Computed values

We ran rev-vdW-DF2 on the elementary step AlCl3I* → AlCl3* + I* on the Al/Cu-terminated η2-CuAl(001) surface, with cell axes ordered b < c < a and found that its Al-I bond length in the transition state (breaking bond) is 3.42 Å, its absolute value of the transition-state imaginary frequency, frozen slab is 32 1/cm, its Bader charge on the adsorbate in the transition state (net) is -1.19 e and its zero-point energy contribution to the forward activation barrier is 0.00 eV. When splitting of chemisorbed AlF$_2$I into adsorbed AlF$_2$ and an iodine adatom on Al-terminated Ni$_2$Al$_3$(10$\bar{1}$1) is calculated with rev-vdW-DF2, the Al-I bond length in the transition state (breaking bond) is 3.43 Å, the absolute value of the transition-state imaginary frequency, frozen slab is 28 1/cm, the Bader charge on the adsorbate in the transition state (net) is -1.44 e and the zero-point energy contribution to the forward activation barrier is -0.01 eV. When the decomposition of AlI$_3$* to AlI$_2$* + I* over Al/Ni-terminated NiAl(110) in the presence of coadsorbed PF$_3$ (3.2 nm⁻²) (0.94 nm² of surface per periodic cell) is calculated with rev-vdW-DF2 (remark: the saddle has no imaginary mode on a rigid slab; the layer rearranges into a higher form than its reference, and a lower one may exist; an earlier saddle may be higher), the Al-I bond length in the transition state (breaking bond) is 3.33 Å, the Bader charge on the adsorbate in the transition state (net) is 0.10 e and the zero-point energy contribution to the forward activation barrier is 0.00 eV. When AlClI* → AlCl* + I* on Al/Cu-terminated θ-CuAl$_2$(101) is calculated with rev-vdW-DF2, the Al-I bond length in the transition state (breaking bond) is 3.31 Å, the absolute value of the transition-state imaginary frequency, frozen slab is 49 1/cm, the Bader charge on the adsorbate in the transition state (net) is -0.18 e and the zero-point energy contribution to the forward activation barrier is -0.01 eV. We ran rev-vdW-DF2 on the reaction AlI* → Al* + I* on Al-terminated Al3Ta(110) precovered with 17.2 Al per nm² (1.4 nm² of surface per periodic cell) (remark: the surface itself rearranges) and found that its Al-I bond length in the transition state (breaking bond) is 3.46 Å, its absolute value of the transition-state imaginary frequency, frozen slab is 63 1/cm, its Bader charge on the adsorbate in the transition state (net) is -0.50 e and its zero-point energy contribution to the forward activation barrier is -0.02 eV.